At the DFT (PBEsol) level, a (11-20)-oriented TaLaSi3 surface (P6_3/mmc, No. 194) (9.3 Å film) shows a specific surface energy of 1.86 J m⁻².
According to r2SCAN meta-GGA, neutral La on the Ba site in Fe3LaBa2O9 (P-3m1, No. 164) (45-atom cell) has an average outward displacement of the defect's nearest neighbors of -0.091 Å and a displacement d_max of the most displaced host atom of 0.114 Å.
According to HSE03, a (100)-oriented Ru2YCP surface (Cmcm, No. 63) (3.7 Å film) has a work function Φ of 4.24 eV.
According to r2SCAN meta-GGA, InMgSrBa (F-43m, No. 216) has a heat of formation of -0.31 eV/atom.
At the r2SCAN+rVV10 level, the (11-20) surface of CrTiSiN (R3m) (8.7 Å film) shows a DOS near E_F (about ±0.2 eV) of 0.490 states/eV per atom, a spin polarization near E_F of 5.94 % and a max. atomic spin moment m_s of 2.842 Bohr magnetons.
At the optB88-vdW level, a (110)-oriented film of CuAgScY (about 10 Å thick) shows a DOS near E_F (about ±0.2 eV) of 0.967 states/eV per atom.
According to r2SCAN+D3(BJ), Ag2Sb2SeS5 (Cm, No. 8) has a calculated electronic band gap of 0.00 eV.
According to sX-LDA, a (10-10)-oriented BiSrNa surface (P-62m, No. 189) (21.6 Å film) has a calculated minimum direct band gap of 0.352 eV.
When undoped CdAs2 (I4122) is measured, the band gap is 1.0 eV (298 K). According to HSE06 hybrid DFT, Cd-site Ni in CdAs2 (I4_122, No. 98) (1 in 8) has a calculated maximum bandgap in the neighbourhood of the Fermi energy of 0.630 eV and a calculated HOMO-LUMO gap of 0.630 eV.
At the SevenNet-l3i5 (machine-learned potential) level, RhIrP4 (Pc, No. 7) shows a polycrystalline shear wave velocity of 2.471 km/s and an elastic Debye temperature θ_D of 333.6 K.
At the DFT (PBEsol) level, Zn4Rh3Mn (P4/mmm, No. 123) shows a DOS near E_F (about ±0.4 eV) of 0.597 states/eV per atom, a spin polarization near E_F of -15.41 % and a max. atomic spin moment m_s of 3.192 Bohr magnetons.
At the r2SCAN+rVV10 level, Ta-site Fe in Ta2O5 (Cmmm, No. 65) (1 in 8) shows a substitutional energy of 8.43 eV.
According to r2SCAN meta-GGA, a (100)-oriented Tl5Br4I surface (C2/m, No. 12) (13.5 Å film) has a calculated electronic band gap of 2.76 eV.
According to TM, a (110)-oriented Ti6C3O2 surface (C2/m, No. 12) (4.3 Å film) (remark: doubtful: it includes the strain energy of another functional's geometry) has a specific surface energy of 3.04 J m⁻².
According to r2SCAN meta-GGA, a (11-20)-oriented AlSrSiH surface (P3m1, No. 156) (4.2 Å film) has a calculated minimum direct band gap of 1.211 eV.
At the rev-vdW-DF2 level, Y-site Hf (14-fold site) in Y3CTe (Cmcm, No. 63) (1 in 18) shows a DOS near E_F (about ±0.4 eV) of 0.728 states/eV per atom.